Calculated properties

Task: estimate the PBEsol result for Mo2InCsO8 [P-3m1] (lattice fixed to that of RbInMo2O8).
Answer: lowest optical phonon at the zone centre (negative if imaginary) -51.59 cm⁻¹

Task: estimate the r2SCAN+rVV10 result for BeCd3SeTe3 [P3m1].
Answer: calculated band gap 1.00 eV

Q: What does r2SCAN give for Ta5Pt [C2/m]?
A: The volume is 17.5 Å³/atom.

Task: estimate the r2SCAN result for CaHOF [R3m] (ε_biax = +1.6% in the (0001) plane, all other strains zero).
Answer: static dielectric constant 5.3